When Sr$_3$Ge$_2$As$_4$ [P2$_1$/c] (-1% biaxial strain in the (001) plane) is calculated with PET-MAD-S 1.6 (machine-learned potential), the E$_{strained}$ − E$_{unstrained}$ is 1.408 meV atom⁻¹ and the ⟨σ$_∥$⟩ (tension positive) is -0.813 GPa.
We ran rigid-ion Morse (force field) on cubic BaZrO3 [Pm-3m] (+1% biaxial strain in the (110) plane) and found that its E$_{strained}$ − E$_{unstrained}$ is 3.068 meV atom⁻¹ and its ⟨σ$_∥$⟩ (tension positive) is 3.270 GPa.
We ran PET-OMAD-S+D3(BJ) (machine-learned potential) on Sn2Pt2S7Se [P3m1] (-2.25% biaxial strain in the (0001) plane, other dimensions held) (remark: doubtful: it relaxed to a cell whose proportions differ from the given one's by over 8%) and found that its E$_{strained}$ − E$_{unstrained}$ is 14.15 meV atom⁻¹ and its ⟨σ$_∥$⟩ (tension positive) is -5.676 GPa.
We ran GGA-PBE on Cd$_2$ZnSeTe$_2$ [P3m1] (-0.8% biaxial strain in the (10-10) plane) (remark: doubtful: it includes the strain energy of another functional's geometry) and found that its E$_{strained}$ − E$_{unstrained}$ is 4.219 meV atom⁻¹.
We ran LAK on InGaAsSb [Pmm2] (+1.5% biaxial strain in the (001) plane) and found that its E$_{strained}$ − E$_{unstrained}$ is 3.200 meV atom⁻¹ and its ⟨σ$_∥$⟩ (tension positive) is 0.955 GPa.
When a sheet of SnGeS2Se2 (+2% uniaxial strain along a shortest lattice vector, other dimensions held) is calculated with r²SCAN, the E$_{strained}$ − E$_{unstrained}$ is 3.246 meV atom⁻¹ and the uniaxial stress (tension positive) is 1.400 N/m.
We ran SevenNet-0 (machine-learned potential) on intermetallic Hf$_2$V [P$\bar{3}$m1] (+1% biaxial strain in the (0001) plane) (remark: doubtful: it relaxed to a cell whose proportions differ from the given one's by over 8%) and found that its E$_{strained}$ − E$_{unstrained}$ is 2.035 meV atom⁻¹ and its ⟨σ$_∥$⟩ (tension positive) is 1.638 GPa.
When SnTe2 [Fd-3m] (+3% biaxial strain in the (001) plane) is calculated with PET-MAD-S 1.6 (machine-learned potential), the E$_{strained}$ − E$_{unstrained}$ is 6.027 meV atom⁻¹ and the ⟨σ$_∥$⟩ (tension positive) is 0.929 GPa.